Simulation summary

* ordered Sn₁.₅Si₀.₅Se₃O (C222, No. 21): MACE-MPA-0 (machine-learned potential) V/N 22.2 A^3/atom
* Ti₅In₄ (110) (I4/mmm, No. 139), film 7.1 angstroms in thickness: DFT (PBEsol) mean density of states in a window of roughly ±0.2 eV centred on EF 1.341 states/eV per atom
* Sr₃Ag₂Ga₇ (C2/m, No. 12): r2SCAN meta-GGA cell length a 9.927 Å, lattice constant b 5.732 Å, c-axis length 9.608 Å
* scheelite CeNbO₄ (001), film 5.6 angstroms in thickness: r2SCAN meta-GGA magnetic moment 0.17 Bohr magnetons per atom